Calculated properties

HSE06 on r²SCAN geometries run on amorphous InGaZnO4 (cooled at 3 K/ps), Ga atom (bonded to 4 O; 3.85 Å from the defect) at an O vacancy (charge +2; the missing O was bonded to 1 In, 1 Ga and 2 Zn; nearest metals Zn at 2.1 Å, Zn at 2.3 Å, In at 2.5 Å, Zn at 3.0 Å and Ga at 3.1 Å) (remark: such values missed their lab check; a learned potential made the glass; includes a lasting rearrangement of the glass) finished: quadrupole coupling C_Q of ⁷¹Ga = 7.7 MHz